Crystal; Case; Functional; Remark; log10 of the rate constant from the adsorbed state in s⁻¹ at 250 °C
a-HfO₂ with a surface OH coverage of 6.7 per nm²; "reaction O-[C6H11]* + Hf(NMe2)4 → O-Hf(NMe2)3* + [C6H11]NMe2 (Hf(NMe2)4 = tetrakis(dimethylamido)hafnium) at a full inhibitor layer of 3-hexyne (bound by hexyne + H* → C6H11*; 2.5 per nm²), less one molecule per cell,, 1.19 nm² cell, gas at 10 Pa"; transition-state theory on HSE06-D3(BJ)//r2SCAN+rVV10; "not checked against measurements; an unconfirmed saddle; one patch of a glass that a learned potential made; with estimated vibrations"; -5.9
a-SiO₂ with a surface OH coverage of 4.1 per nm²; "reaction O-H* + Hf(MeCp)2Me(OMe) → O-Hf(MeCp)2(OMe)* + CH4 (Hf(MeCp)2Me(OMe) = methoxo(methyl)bis(methylcyclopentadienyl)hafnium) at a full inhibitor layer of bis(dimethylamino)dimethylsilane (bound by SiMe2(NMe2)2 + H* → SiC4H12N* + C2H7N; 2.1 per nm²), less one molecule per cell,, 1.45 nm² cell, gas at 10 Pa"; transition-state theory on optB88-vdW//r2SCAN+rVV10; "not checked against measurements; one patch of a glass that a learned potential made; the reference layer relaxed to a lower form; the slab has a lower form; with estimated vibrations"; 0.9
amorphous Si3N4 with 4.3 NH2 and 4.3 NH per nm²; "reaction N-H* + HfCp(OMe)3 → N-Hf(C5H5)(OMe)2* + MeOH (HfCp(OMe)3 = (cyclopentadienyl)trimethoxohafnium) at a full inhibitor layer of acetylacetone (enol) (bound by Hacac + NH2* → C5H7O2* + NH3; 3.4 per nm²), 1.16 nm² cell, gas at 10 Pa"; transition-state theory on ωB97M-V//r2SCAN+rVV10; "not checked against measurements; from a constrained structure, not a true saddle; its edge-sharing tetrahedra may be unusually reactive; one patch of a glass that a learned potential made; the slab has a lower form; with estimated vibrations"; -32.7
bare W(110); "reaction [C2H5O]* + Ru(EtCp)2 → EtCp* + [C2H5O]Ru(EtCp) (Ru(EtCp)2 = bis(ethylcyclopentadienyl)ruthenium) at a full inhibitor layer of ethanol (bound by EtOH → C2H5O* + ½ H2; 6.7 per nm²), less one molecule per cell,, 1.48 nm² cell, gas at 10 Pa"; transition-state theory on rev-vdW-DF2//r2SCAN+rVV10; "not checked against measurements; an inhibitor lifts off the surface, over an unknown barrier; from a constrained structure, not a true saddle; includes a rearrangement of the surface; the reference layer relaxed to a lower form; the top may be a constrained point on the way into the layer; with estimated vibrations"; -15.3